1. the reaction CCH2CH2CHCCH2CHC* + O* → CCH2CH2CCCH2CHC* + OH* on Ir(211): rev-vdW-DF2 (remark: this method missed its lab check) ETS − EIS, with the reactants adsorbed separately as the initial state 1.38 eV
2. bimolecular surface reaction of Al(CH3)2 and WF6 adsorbates to Al(CH3)2F and WF5 adsorbates on the (110) face of tungsten: r²SCAN+rVV10//rev-vdW-DF2 (remark: the same calculation in rev-vdW-DF2 missed its lab check; an adsorbed state has a lower form, perhaps behind a barrier; only an estimate, as no saddle converged; the top lies below the separated reactants or products) ETS − EIS, with the reactants adsorbed separately as the initial state -0.08 eV
3. the reaction cyclo[C(C(C)(CH3))CHCHC(CO)CHCH]* + O* → cyclo[C(C(C)(CH2))CHCHC(CO)CHCH]* + OH* on Ru(10-11): RPBE//rev-vdW-DF2 ETS − EIS, with the reactants adsorbed separately as the initial state 1.36 eV
4. the reaction NH3* + F* → NH2* + HF* on Rh(211): RPBE//rev-vdW-DF2 (remark: a lower minimum lies just before the saddle) ETS − EIS, with the reactants adsorbed separately as the initial state 0.66 eV
5. reaction MoOCl4* + Zn* → MoOCl3* + ZnCl* on the Mo(110) surface: r²SCAN+rVV10//rev-vdW-DF2 (remark: the same calculation in rev-vdW-DF2 missed its lab check; only an estimate, as no saddle converged) ETS − EIS, with the reactants adsorbed separately as the initial state 0.05 eV
6. surface step Al(C2H5)3Br* + ScBr2* → Al(C2H5)2Br* + Sc(C2H5)Br2* on the Al/Sc-terminated (111) face of Al3Sc: optB88-vdW//rev-vdW-DF2 (remark: the same calculation in rev-vdW-DF2 missed its lab check; the saddle is only one stage's, and another may be higher; DFT didn't follow the whole path) ETS − EIS, with the reactants adsorbed separately as the initial state 0.31 eV
7. SiCH3(a) + H(a) → CH4(a) + Si(a) on Ni(111): r²SCAN+rVV10//rev-vdW-DF2 (remark: the same calculation in rev-vdW-DF2 missed its lab check) ETS − EIS, with the reactants adsorbed separately as the initial state 2.33 eV
8. Hf(NH)Cl4 + H → Hf(NH)Cl3 + HCl reaction with all species adsorbed on Hf/N-terminated HfN(100): RPBE//rev-vdW-DF2 (remark: the program warned about an electronic state; only an estimate, as no saddle converged; a reactant or product has no intact minimum) ETS − EIS, with the reactants adsorbed separately as the initial state 2.72 eV